| Compound | System | Functional | Result |
|---|---|---|---|
| Si(100)-(2×1):H with one H on each dimer atom | etch step (*Si)2(*SiH)SiH + HF(g) + NH3(g) → (*Si)2(*SiH)SiF + H2(g) + NH3(g) (HF replacing H, with NH3 as the proton's relay), in-plane supercell area: 1.18 nm2 | r²SCAN+rVV10 | length of the newly formed Si-F bond in the product 1.61 Å |
| α-quartz SiO2(0001) with 9.7 OH per nm², all in geminal Si(OH)2 pairs | etch step (*O)2SiF2 + HF(g) + H2O(g) → (*O)SiF3 + *OH + H2O(g) (HF breaking the Si-O back bond, with H2O as the proton's relay), in-plane supercell area: 1.44 nm2 | r²SCAN+rVV10 | length of the newly formed Si-F bond in the product 1.58 Å; length of the newly formed O-H bond in the product 0.97 Å |